At the r2SCAN+rVV10 level, an F atom (in F5Mo; bonded to Mo) of the adsorbed product of the step MoF6 → MoF5* + F* on bare Cu(111) (coverage 1.14 per nm²) (remark: may be in another magnetic state; the product may have lower forms) shows a length of the F–Mo bond of 1.85 Å and a height relative to the topmost heavy atom of the surface before adsorption of 3.9 Å.